Calculations on F on O's site next to La on Hf's site in HfZrO4 (Pc) (polar orthorhombic phase, Hf and Zr in alternate (001) planes, charge +1, spin 1/2, on the O site with 1 Hf and 2 Zr at a mean 2.11 Å, about C1 symmetry, nucleus: Zr with 7 O at 2.01 to 2.35 Å, 2.11 Å from the atom with the most spin) with DD-PBE0 on HSE06 geometries (remark: a lower, rearranged state exists; the isotropic part lacks core polarization) yield a b(⁹¹Zr) (axial hf coupling, A∥ = a + 2b) of 0.86 MHz.

Calculations on the Cl_{O}–F_{O} pair in monoclinic ZrO2 (P2_1/c, monoclinic) (charge -1, spin 1/2, on the O site with 3 Zr at a mean 2.09 Å and the O site with 3 Zr at a mean 2.09 Å, about C1 symmetry, nucleus: Zr with 7 O at 2.06 to 2.29 Å, 3.26 Å from the atom with the most spin) with PBEsol on HSE06 geometries (remark: hardly checked against measurements for such a metal; this charge is never the stable one; the orbital term is left out, and may be large; the isotropic part lacks core polarization) yield a b(⁹¹Zr) (axial hf coupling, A∥ = a + 2b) of -2.58 MHz.

With PBEsol on HSE06 geometries, we obtain for the Zr_{Hf}–Zr_{Hf} pair in monoclinic HfO2 (P2_1/c, monoclinic) (charge -1, spin 1/2, about C1 symmetry, nucleus: Zr with 7 O at 2.10 to 2.27 Å, part of the defect, 3.29 Å from the atom with the most spin) (remark: hardly checked against measurements for such a metal; the orbital term is left out, and may be large; the isotropic part lacks core polarization) a b(⁹¹Zr) (axial hf coupling, A∥ = a + 2b) of -8.98 MHz.

Calculations on N on O's site next to Zr on Al's site in alpha-Al2O3 (R-3c) (charge -1, spin 1/2, about C1 symmetry, nucleus: Zr with 1 N at 2.06 Å and 5 O at 2.07 to 2.22 Å, part of the defect and with the most spin) with r2SCAN on HSE06 geometries (remark: hardly checked against measurements for such a metal; the orbital term is left out, and may be large; the isotropic part lacks core polarization; in a test radical the isotropic part was over 25% off the all-electron value) yield a b(⁹¹Zr) (axial hf coupling, A∥ = a + 2b) of 24.4 MHz.